At the DFT (r2SCAN) level, rhombohedral intermetallic CoPdNi$_{2}$ (space group R3m) (+1.2% equibiaxial strain in (0001)) (remark: without LO-TO splitting) shows a highest zone-center phonon of 294 cm⁻¹. At the DFT (r2SCAN) level, rhombohedral ordered Mg$_{0.25}$Cd$_{0.75}$S$_{0.25}$Se$_{0.75}$ (space group R3m) (remark: without LO-TO splitting) shows a highest zone-center phonon of 307 cm⁻¹. At the PET-OMAD-S (machine-learned potential) level, In3GaP3Sb (space group Pmm2) (remark: without LO-TO splitting) shows a highest zone-center phonon of 330 cm⁻¹. At the DFT (r2SCAN) level, rhombohedral barium lanthanum oxide Ba$_{3}$La$_{4}$O$_{9}$ (space group R3) (remark: without LO-TO splitting) shows a highest zone-center phonon of 595 cm⁻¹. At the hybrid DFT (HSE06) level, tetragonal intermetallic ZnTiGa$_{2}$ (space group P4/mmm) (in the MgTiGa$_{2}$ lattice) (remark: without LO-TO splitting) shows a highest zone-center phonon of 239 cm⁻¹. According to DFT (r2SCAN), monoclinic ordered In$_{0.75}$Al$_{0.25}$P$_{0.75}$Sb$_{0.25}$ (space group Cm) (remark: without LO-TO splitting) has a highest zone-center phonon of 399 cm⁻¹. At the DFT (r2SCAN) level, CdSb2 (space group I4122) (+1.5% biaxial strain in the (110) plane, other dimensions held) (remark: without LO-TO splitting) shows a highest zone-center phonon of 175 cm⁻¹. At the DFT (PBEsol) level, α-hafnium metal (-1% equibiaxial strain in (10$\bar{1}$0)) (remark: without LO-TO splitting) shows a highest zone-center phonon of 115 cm⁻¹. According to DFT-LDA, hexagonal intermetallic MoCu$_{2}$ (space group P6/mmm) (remark: without LO-TO splitting) has a highest zone-center phonon of 264 cm⁻¹. According to DFT (PBEsol), orthorhombic intermetallic HfRhNiCu (space group Pmmm) (remark: without LO-TO splitting) has a highest zone-center phonon of 242 cm⁻¹. According to PET-OMAD-S (machine-learned potential), tetragonal tantalum zirconium nitride TaZrN (space group P4/nmm) (remark: without LO-TO splitting) has a highest zone-center phonon of 508 cm⁻¹. At the DFT (r2SCAN) level, antiperovskite Sc3InN (space group Pm-3m) (remark: without LO-TO splitting) shows a highest zone-center phonon of 476 cm⁻¹.